DFT results

| compound | symmetry | functional | result |
|---|---|---|---|
| ordered Zr0.25Ti0.75Cu | P4mm | r²SCAN+rVV10 | density of states within about 0.2 eV of the Fermi level 0.592 states/eV per atom |
| CsScS2 | P63/mmc | PET-MAD-S 1.6 (machine-learned potential) | formation energy -2.01 eV per atom |